First-principles data

Ti3ZnAl in Cmcm; DFT-r2SCAN; formation energy per atom: -0.29 eV/atom